Computed values

| crystal | symmetry | case | functional | remark | result |
|---|---|---|---|---|---|
| IrF5(ads) on Ir(111) | - | - | detailed balance with unit sticking on optB88-vdW//rev-vdW-DF2 | the same calculation in rev-vdW-DF2 missed its lab check on binding energies | log₁₀ of the desorption rate coefficient in s⁻¹ at 200 °C -20.5; log₁₀ of the desorption rate coefficient in s⁻¹ at 300 °C -13.7; log₁₀ of the desorption rate coefficient in s⁻¹ at 400 °C -9.0 |
| amorphous-phase InGaZnO4 | - | O vacancy (charge +1; the missing O was bonded to 2 In, 1 Ga and 1 Zn; nearest metals Zn at 2.2 Å, In at 2.2 Å, In at 2.4 Å, Ga at 2.8 Å and Zn at 3.2 Å) | hybrid DFT (HSE06) | not checked against measurements; a learned potential made the glass; it may ionize in a larger cell | energy measured from the midpoint of the two neighbouring charge states' energies (never thermodynamically stable if positive) 1.22 eV |
| a 6-atom Ni cluster on θ-TaN(0001), with a full layer of NH in the places of the next N | - | unreacted with the surface | RPBE | the same calculation in r2SCAN+rVV10 missed its lab check; a lower flat form between the capping groups may have been missed; a larger cell may hold a lower, longer shape; rests on an intact structure that is metastable against reacting with the surface; an idealized termination | energy of the heaped or upright form less the flat-lying form -1.21 eV |
| the second intermediate in the aqueous cleavage of the Si-O bond of Si(OH)3-OGa(OH)2(H2O) (a cluster model of a silicate of Ga) by water (helped by H3PO4) | - | 3 further explicit waters, etchant at 1 mol/L, associative path; at this point: adduct | ωB97M-V/SMD//B3LYP-D4 | - | Si(central)–O(leaving) Wiberg index 0.57; q_IAO(central Si) 1.89 e; IAO partial charge of the leaving oxygen atom -0.82 e |
| amorphous oxide of In and Ga in the atomic ratio 3:1 | - | Ga atom (neighbours O at 1.82, 1.83 and 1.85 Å; H at 1.63 Å; nearest metal Ga at 3.23 Å; 1.63 Å from the defect) at an O vacancy holding one H (charge +1; as H on metal; the missing O was bonded to 3 In and 1 Ga; nearest metals Ga at 1.7 Å, In at 2.2 Å, In at 2.5 Å, Ga at 3.3 Å and In at 3.4 Å) | LAK on r²SCAN geometries | such values missed their lab check; a learned potential made the glass | gallium-71 quadrupolar coupling C_Q -7.7 MHz; asymmetry parameter of the nuclear quadrupole interaction 0.54 |
| isolated Y⁰–Ta⁰ atom pair | - | lowest electronic state found, relative to the separated-atom limit | scalar-relativistic Hartree-Fock | not checked against measurements; lacks spin-orbit coupling, which matters here | energy relative to the separated atoms at R = 1.1 Å 145.8 eV; energy relative to the separated atoms at R = 1.2 Å 94.83 eV; energy relative to the separated atoms at R = 1.3 Å 62.39 eV; energy relative to the separated atoms at R = 1.4 Å 40.87 eV; energy relative to the separated atoms at R = 1.5 Å 26.68 eV; energy relative to the separated atoms at R = 1.6 Å 17.41 eV |
| a free-standing (100) film of 8 cation layers cut from tetragonal (P42/nmc) Hf0.5Zr0.5O2 | - | indexed on a 3.6 × 3.6 × 5.2 Å cell, Hf and Zr in alternate planes, at +1.5% biaxial strain, bare | r²SCAN+rVV10 | not checked against measurements; the film left that phase as it relaxed, and what it became depends on the search | (E_slab − N·E_bulk)/(2A), with E_bulk at the same strain as the slab 1.599 J m⁻²; energy relative to the unstrained bulk monoclinic (P21/c) phase 584.3 meV per cation; magnitude of the vacuum-level offset between the two faces 0.00 eV |
| ion-pair production in the gas phase (e + CH3CHF2 → CH3CHF⁺ + F⁻ + e) | - | parent molecule: 1,1-difluoroethane | PBE0-D3(BJ)//ωB97X-D3(BJ) | not checked against measurements | 0 K thermochemical threshold energy 9.71 eV |
| HfSiO4 | I41/amd | vacancy of O, in its lowest form at each charge | DD-r²SCAN | not checked against measurements | lowest principal value of the elastic dipole tensor for q = +2, E_F = E_VBM (positive = expansive) -5.3 eV; elastic dipole tensor, middle principal component, q = +2, E_F at VBM, positive if the defect expands the lattice 1.8 eV; largest principal value of the elastic dipole tensor in charge state +2 with the Fermi level at the VBM (positive for lattice expansion) 12.6 eV |
| otherwise hydrogen-covered Si0.75Ge0.25(001)-(2×1) surface, epitaxially strained to the Si lattice parameter (−1.0%) | - | reaction Cl* + H* → HCl(g) (recombinative desorption) at neighbouring atoms of two dimers in one row (Ge-Cl and Ge-H), surface supercell of 2.36 nm² | r²SCAN+rVV10 | not checked against measurements; one random arrangement of the alloy | energy change of reaction, final state = separated products 2.42 eV |
| N-substituted Si3Ge (P-4m2, 6.25% of Ge atoms replaced, dopant density 7.5×10²⁰ cm⁻³) | - | ordered alloy, periodic array of neutral dopants, at the undoped r2SCAN lattice, site symmetry m, no spin-orbit coupling | TASK on r²SCAN geometries | not checked against measurements; another form is close in energy, and other methods may prefer it; one dopant per cell can't show mixed charge states | number of delocalized host-band carriers per dopant atom 0.00 |
| Si(100)-2×1 surface saturated with H–Si–Si–OH dimers, all oriented the same way within a row | - | F atom (bonded to B; one of 3 alike) of intact adsorbed BF3, adsorbed at a surface density of 0.85 × 10¹⁴ per cm² | HSE06 ΔSCF on r²SCAN+rVV10 geometries | its lab check passed, but had no case like this | F 1s binding energy (referenced to the vacuum level of the adsorbate-free surface, calibrated to one measured line) 690.43 eV |